Computed values

Within r2SCAN with HSE06 band edges, Sn at the As position (Sn$_{As}$) in tetragonal MgAs$_2$ (I4$_1$22) is found to have a FWHM at 300 K of the luminescence from hole capture by a centre of charge -1 of 0.25 eV.